DFT results

WCo3 (Pm-3n) ((111)-layered antiferromagnetic order) was studied in AM05 (remark: doubtful: it includes the strain energy of another functional's geometry), where its energy difference ΔE relative to the calculation started from ferromagnetic (FM) order equals -54.05 meV per Co atom.